Computed values

Calculations on Ga2Al3N3P2 (R3m) with optB86b-vdW yield a mean density of states in a window of roughly ±0.4 eV centred on EF of 0.079 states/eV per atom.